{"formula": "CaAgF4", "sg": "I4/mcm, tetragonal", "xc": "r²SCAN and HSE06", "strongest infrared line [cm-1]": 298, "strongest infrared line's intensity [km/mol]": 517, "total infrared intensity [km/mol]": 1535, "highest polar longitudinal frequency [cm-1]": 504}
{"formula": "uranyl(VI) iodate", "sg": "P2_1/c, monoclinic", "xc": "r2SCAN meta-GGA", "strongest infrared line [cm-1]": 654, "strongest infrared line's intensity [km/mol]": 1606, "total infrared intensity [km/mol]": 9857, "highest polar longitudinal frequency [cm-1]": 962}
{"formula": "KNOF2", "sg": "Pnma, orthorhombic", "xc": "r2SCAN meta-GGA", "strongest infrared line [cm-1]": 2028, "strongest infrared line's intensity [km/mol]": 518, "total infrared intensity [km/mol]": 1524, "highest polar longitudinal frequency [cm-1]": 2065}
{"formula": "Ho2ZnS4", "sg": "Pnma, orthorhombic", "xc": "r2SCAN meta-GGA", "strongest infrared line [cm-1]": 202, "strongest infrared line's intensity [km/mol]": 651, "total infrared intensity [km/mol]": 3065, "highest polar longitudinal frequency [cm-1]": 368}